With TASK, we obtain for interstitial H near the interface of amorphous SiO2 on amorphous InGaZnO4 (model 2) (0.4 Å into the amorphous SiO2 from interface 2, bonded to 1 O at charge +1, bonded to 1 Zn at charge -1) (remark: one site in one model; a metastable level in HSE06; the H stays a proton, with its electrons on the stack's own atoms; its depth differs with its charge; the same calculation in HSE06 missed its lab check) a transition level above valence band of amorphous InGaZnO4 (0/-1) of 1.19 eV.

With HISS, we obtain for an O vacancy with added S near the interface of amorphous Al2O3 on amorphous InGaZnO4 (0.6 Å into the amorphous Al2O3 from interface 1) (remark: one site in one model; a metastable level in HSE06; the passivant doesn't stay bonded at the defect; includes a wider rearrangement of the stack; its depth differs with its charge; the same calculation in HSE06 missed its lab check) a transition level above valence band of amorphous InGaZnO4 (+4/+3) of 2.99 eV.